{"formula": "Al2BiAs", "sg": "I-42d, #122", "case": "substitutional S impurity at the As site", "xc": "a hydrogen-like model (on r2SCAN's band mass)", "remark": "a hydrogen-like estimate", "depth of the defect donor level from the conduction band edge (HSE06 hybrid functional) [eV]": 0.01, "HSE06 depth of the defect's deepest level from the nearer band edge [eV]": 0.01}
{"formula": "InTa3O9", "sg": "P21/m", "case": "W on Ta's site", "xc": "the study of a defect in HSE06 (with r2SCAN's lattice and size correction)", "depth of the defect donor level from the conduction band edge (HSE06 hybrid functional) [eV]": 0.90, "defect acceptor charge transition level (CTL) relative to EV from the HSE06 hybrid functional [eV]": 4.19, "HSE06 depth of the defect's deepest level from the nearer band edge [eV]": 0.90}
{"formula": "Bi2MgO4", "sg": "C2/m, #12", "case": "substitutional In impurity at the Bi site", "xc": "the study of a defect in HSE06 (with r2SCAN's lattice and size correction)", "depth of the defect donor level from the conduction band edge (HSE06 hybrid functional) [eV]": 2.78, "defect acceptor charge transition level (CTL) relative to EV from the HSE06 hybrid functional [eV]": 2.94, "HSE06 depth of the defect's deepest level from the nearer band edge [eV]": 0.53}
{"formula": "SrSn2O3", "sg": "Pcca, #54", "case": "substitutional Ti impurity at the Sn site", "xc": "the study of a defect in HSE06 (with r2SCAN+rVV10's lattice and size correction)", "depth of the defect donor level from the conduction band edge (HSE06 hybrid functional) [eV]": 0.54, "HSE06 depth of the defect's deepest level from the nearer band edge [eV]": 0.54}
{"formula": "chalcopyrite ZnGeSb2", "case": "substitutional B impurity at the Zn site", "xc": "a hydrogen-like model (on r2SCAN's band mass)", "remark": "a hydrogen-like estimate", "depth of the defect donor level from the conduction band edge (HSE06 hybrid functional) [eV]": 0.00, "HSE06 depth of the defect's deepest level from the nearer band edge [eV]": 0.00}
{"formula": "ordered Ga0.875Al0.125P", "sg": "F-43m, #216", "case": "substitutional Ta impurity at the Al site", "xc": "the study of a defect in HSE06 (with r2SCAN's lattice and size correction)", "depth of the defect donor level from the conduction band edge (HSE06 hybrid functional) [eV]": 1.40, "defect acceptor charge transition level (CTL) relative to EV from the HSE06 hybrid functional [eV]": 2.24, "HSE06 depth of the defect's deepest level from the nearer band edge [eV]": 0.86}
{"formula": "YSc2N3", "sg": "P-3m1, #164", "case": "interstitial P atom", "xc": "a hydrogen-like model (on r2SCAN's band mass)", "remark": "a hydrogen-like estimate", "depth of the defect donor level from the conduction band edge (HSE06 hybrid functional) [eV]": 0.00, "HSE06 depth of the defect's deepest level from the nearer band edge [eV]": 0.03}
{"formula": "Sm2As4O9", "sg": "P-1, #2", "case": "substitutional Cl impurity at the O site", "xc": "the study of a defect in HSE06 (with r2SCAN's lattice and size correction)", "remark": "4f levels left out", "depth of the defect donor level from the conduction band edge (HSE06 hybrid functional) [eV]": 2.21, "defect acceptor charge transition level (CTL) relative to EV from the HSE06 hybrid functional [eV]": 2.28, "HSE06 depth of the defect's deepest level from the nearer band edge [eV]": 2.21}
{"formula": "AgCuHgGeTe4", "sg": "I-4, #82", "case": "interstitial H atom", "xc": "a hydrogen-like model (on r2SCAN's band mass)", "remark": "a hydrogen-like estimate", "depth of the defect donor level from the conduction band edge (HSE06 hybrid functional) [eV]": 0.01, "HSE06 depth of the defect's deepest level from the nearer band edge [eV]": 0.01}
{"formula": "BaSm5Al3Si9ON20", "sg": "P1, #1", "case": "interstitial Cu atom", "xc": "the study of a defect in HSE06 (in r2SCAN's lattice)", "remark": "4f levels left out", "depth of the defect donor level from the conduction band edge (HSE06 hybrid functional) [eV]": 1.30, "defect acceptor charge transition level (CTL) relative to EV from the HSE06 hybrid functional [eV]": 2.80, "HSE06 depth of the defect's deepest level from the nearer band edge [eV]": 1.30}
{"formula": "Ag2CdSiTeSe3", "sg": "Cm, #8", "case": "interstitial Al atom", "xc": "a hydrogen-like model (on r2SCAN+rVV10's band mass)", "remark": "a hydrogen-like estimate", "depth of the defect donor level from the conduction band edge (HSE06 hybrid functional) [eV]": 0.02}
{"formula": "polar orthorhombic zirconium dioxide", "case": "substitutional Ti impurity at the Zr site", "xc": "the study of a defect in HSE06 (with r2SCAN's lattice and size correction)", "depth of the defect donor level from the conduction band edge (HSE06 hybrid functional) [eV]": 4.48, "defect acceptor charge transition level (CTL) relative to EV from the HSE06 hybrid functional [eV]": 3.66, "HSE06 depth of the defect's deepest level from the nearer band edge [eV]": 1.84}
{"formula": "ZnIn2SnP4", "sg": "I-42m", "case": "S on P's site", "xc": "a hydrogen-like model (on r2SCAN's band mass)", "remark": "a hydrogen-like estimate", "depth of the defect donor level from the conduction band edge (HSE06 hybrid functional) [eV]": 0.01, "HSE06 depth of the defect's deepest level from the nearer band edge [eV]": 0.01}
{"formula": "MgBeTe2", "sg": "I-42d, #122", "case": "substitutional Sb impurity at the Mg site", "xc": "the study of a defect in HSE06 (with r2SCAN+rVV10's lattice and size correction)", "depth of the defect donor level from the conduction band edge (HSE06 hybrid functional) [eV]": 1.33, "defect acceptor charge transition level (CTL) relative to EV from the HSE06 hybrid functional [eV]": 1.85, "HSE06 depth of the defect's deepest level from the nearer band edge [eV]": 1.33}
{"formula": "orthorhombic Y2Mo3O12", "sg": "Pbcn", "case": "Cl on O's site", "xc": "the study of a defect in HSE06 (with r2SCAN's lattice and size correction)", "depth of the defect donor level from the conduction band edge (HSE06 hybrid functional) [eV]": 1.69, "defect acceptor charge transition level (CTL) relative to EV from the HSE06 hybrid functional [eV]": 5.53, "HSE06 depth of the defect's deepest level from the nearer band edge [eV]": 1.69}
{"formula": "Ag2MgGeSe4", "sg": "I-4, #82", "case": "Se self-interstitial", "xc": "the study of a defect in HSE06 (with r2SCAN+rVV10's lattice and size correction)", "depth of the defect donor level from the conduction band edge (HSE06 hybrid functional) [eV]": 1.41, "HSE06 depth of the defect's deepest level from the nearer band edge [eV]": 0.27}